Calculated properties

r²SCAN run on PrNi (Cmcm) finished: root-mean-square Fermi velocity = 4.57 10⁵ m/s, plasma frequency along a = 4.53 eV, plasma frequency along b = 3.08 eV, plasma frequency along c = 5.12 eV
r²SCAN run on orthorhombic LaRh3Si2 (Imma) finished: root-mean-square Fermi velocity = 5.42 10⁵ m/s, plasma frequency along a = 3.34 eV, plasma frequency along b = 2.39 eV, plasma frequency along c = 2.03 eV
r²SCAN run on hexagonal Lu2RuIr3 (P63/mmc) finished: root-mean-square Fermi velocity = 3.22 10⁵ m/s, plasma frequency along a = 3.10 eV, plasma frequency along b = 3.10 eV, plasma frequency along c = 4.44 eV
r²SCAN run on orthorhombic YFe5Al7 (Imm2) finished: root-mean-square Fermi velocity = 3.66 10⁵ m/s, plasma frequency along a = 2.31 eV, plasma frequency along b = 2.90 eV, plasma frequency along c = 3.75 eV
r²SCAN run on rhombohedral Ca2MnIr3 (R-3m) finished: root-mean-square Fermi velocity = 2.51 10⁵ m/s, plasma frequency along a = 2.77 eV, plasma frequency along b = 2.77 eV, plasma frequency along c = 2.30 eV
r²SCAN run on orthorhombic NdNiAl4 (Cmcm) finished: root-mean-square Fermi velocity = 5.89 10⁵ m/s, plasma frequency along a = 4.92 eV, plasma frequency along b = 3.17 eV, plasma frequency along c = 4.26 eV
r²SCAN run on hexagonal CuSb (P63/mmc) finished: root-mean-square Fermi velocity = 9.90 10⁵ m/s, plasma frequency along a = 7.51 eV, plasma frequency along b = 7.51 eV, plasma frequency along c = 7.94 eV
r²SCAN run on tetragonal YCo9Si4 (I4/mcm) finished: root-mean-square Fermi velocity = 3.05 10⁵ m/s, plasma frequency along a = 2.28 eV, plasma frequency along b = 2.28 eV, plasma frequency along c = 2.71 eV
r²SCAN run on tetragonal MnFe3Al4 (I4/mmm) finished: root-mean-square Fermi velocity = 3.53 10⁵ m/s, plasma frequency along a = 3.38 eV, plasma frequency along b = 3.38 eV, plasma frequency along c = 3.25 eV
r²SCAN run on rhombohedral Ti2Ta4Al7 (R-3m) finished: root-mean-square Fermi velocity = 2.95 10⁵ m/s, plasma frequency along a = 3.06 eV, plasma frequency along b = 3.06 eV, plasma frequency along c = 2.70 eV
r²SCAN run on orthorhombic YCu6Al6 (Immm) finished: root-mean-square Fermi velocity = 8.22 10⁵ m/s, plasma frequency along a = 6.29 eV, plasma frequency along b = 4.93 eV, plasma frequency along c = 4.82 eV
r²SCAN run on tetragonal LaCo2Ge2 (I4/mmm) finished: root-mean-square Fermi velocity = 3.14 10⁵ m/s, plasma frequency along a = 2.85 eV, plasma frequency along b = 2.85 eV, plasma frequency along c = 3.53 eV
r²SCAN run on VNi4Zn3 (I4/mmm) finished: root-mean-square Fermi velocity = 2.98 10⁵ m/s, plasma frequency along a = 3.09 eV, plasma frequency along b = 3.09 eV, plasma frequency along c = 4.00 eV
r²SCAN run on orthorhombic CeCoAl4 (Pmma) finished: root-mean-square Fermi velocity = 2.44 10⁵ m/s, plasma frequency along a = 1.74 eV, plasma frequency along b = 1.71 eV, plasma frequency along c = 1.69 eV